With HSE06, we obtain for the (100) surface plane of orthorhombic Cu1 Te1 Y2 in Cmcm, No. 63 (8.1 Å thick) a DOS within ~0.2 eV of EF of 0.725 states/eV per atom.